DFT results

Compound, Symmetry, Theory, Remark, Formation energy [eV/atom], experimental value
ScTiW4, "F-43m, No. 216", PET-OMAD-S (machine-learned potential), -, 0.03, -
Ni3Pb, P63/mmc, LDA, -, 0.07, -
MgZnSi2Sb2P2, C2, r²SCAN, -, -0.19, -
PtGeS2Se, "C2/m, No. 12", optB88-vdW, -, -0.40, -
YAlO3, "P3m1, No. 156", MACE-MPA-0 (machine-learned potential), -, -3.16, "YAlO3 (perovskite, Pnma): formation enthalpy -1813.4 kJ/mol, or -3.7589 eV/atom (298 K)"
Al4NP2As, "Pm, No. 6", LDA, doubtful: it includes the strain energy of another functional's geometry, -0.66, -
Na2MgZnAs2, "P-4m2, No. 115", RPA@r2SCAN, doubtful: it includes the strain energy of another functional's geometry, -0.55, -
Nb2Ag, "P4/nmm, No. 129", MACE-MPA-0 (machine-learned potential), -, 0.08, -